First-principles data

RbLiH2BrCl3 (space group P1) was studied in HSE, where its conduction-band effective mass equals 0.46 m₀.